First-principles data

At the r2SCAN meta-GGA level, SrLaGa4 (P6/mmm) shows a real part of the dielectric function at 633 nm of 1.3 and an imaginary part of the dielectric function at 633 nm of 16. According to r2SCAN meta-GGA, Sr2Ni2Sn2N (C2/m) has a density of states at the Fermi energy including spin-orbit interaction of 0.46 per eV per atom.